First-principles data

formula; case; method; remark; result
In segregated to the coincidence interface between Mo(110) and Si-terminated 3C-SiC(111); 1 solute per 0.84 nm², 6:5 surface unit cell match, twist angle 19.5°, SiC strain 2.3% and 0.2%; PBEsol; "not checked against measurements; an idealized interface, with no sites tried inside the SiC"; energy change on moving the solute from a substitutional site in bulk Mo to the most stable segregation site -0.10 eV
Rh at the bcc Mo Σ13 (510)[001] symmetric tilt boundary; lowest-energy interstitial site, one solute atom per 0.76 nm²; r2SCAN; this method missed its lab check; solute binding energy relative to a substitutional site in bulk Mo, negative if bound -0.41 eV